Calculated properties

The (010) facet of ordered Ge0.5Si0.5O2 (space group Cmmm) (t_film = 9.2 Å) was studied in PBE0@PBE, where its E_vac − E_CBM equals 4.6 eV.

A sheet of Hf2ZrS6 (space group C2/m) (N = 2 layers) was studied in SCAN, where its E_vac − E_CBM equals 5.3 eV.

Within DFT-PBE, the (010) surface of InGaAlP3 (space group Imm2) (4.0 Å film) is found to have an E_vac − E_CBM of 3.8 eV.

The (100) facet of ordered Hf0.5Ti0.5O2 (space group I-4m2) (t_film = 7.8 Å) was studied in HSE03, where its E_vac − E_CBM equals 3.4 eV.

Within DFT-r2SCAN, the (100) facet of ordered In0.5Al0.5P (space group P-4m2) (t_film = 18.0 Å) is found to have an E_vac − E_CBM of 4.2 eV.

Within DFT-PBEsol, the (010) facet of ordered Ga0.5Al0.5N (space group Cm) (t_film = 4.7 Å) is found to have an E_vac − E_CBM of 3.9 eV.

Within DFT-PBE, a (001) film of ZrO2 (about 8 Å thick) is found to have an E_vac − E_CBM of 2.3 eV.

Within DFT-PBE, a sheet of WSe2 is found to have an E_vac − E_CBM of 3.4 eV.

The (10-10) facet of 2H-AlN (t_film = 13.5 Å) was studied in revTPSS, where its E_vac − E_CBM equals 2.8 eV. Experimentally, AlN (P63mc) has an electron affinity of 1.9 eV.

The (10-10) facet of cadmoselite (CdSe) (t_film = 14.9 Å) was studied in DFT-PBEsol, where its E_vac − E_CBM equals 4.7 eV. As measured, CdSe (P63mc) has an electron affinity of 4.95 eV (approximate value).

Within rev-vdW-DF2, a sheet of Cr2F3Cl3 (space group R3) (layer count 1) (remark: doubtful) is found to have an E_vac − E_CBM of 5.0 eV.

Within DFT-PBEsol, the (001) facet of monoclinic LaTaO4 (t_film = 7.6 Å) is found to have an E_vac − E_CBM of 1.6 eV.

The (0001) facet of CO2 (space group P3_121) (t_film = 6.1 Å) was studied in DFT-r2SCAN, where its E_vac − E_CBM equals 3.9 eV.

Within DFT-PBE, the (110) facet of 3C-SiC (space group F-43m) (H-capped slab of thickness 6.1 Å) is found to have an E_vac − E_CBM of 2.7 eV.

A sheet of ordered MoS1.5Te0.5 (space group Cm) (N = 2 layers) was studied in rev-vdW-DF2 (remark: doubtful), where its E_vac − E_CBM equals 5.6 eV.

The (110) surface of HfSiO4 (space group F-43m) (5.8 Å film) was studied in HSE06@PBE, where its E_vac − E_CBM equals 2.7 eV.